| crystal | method | calculated Eg^dir [eV] | measured |
|---|---|---|---|
| wurtzite MgTe | HSE06 | 3.38 | band gap = 3.49 eV (β, wurtzite, direct) |